Formula  Space group  Theory  Volume [Å³/atom]
CsTaAs₂O₈  C2/m, no. 12  hybrid DFT (HSE06)  18.6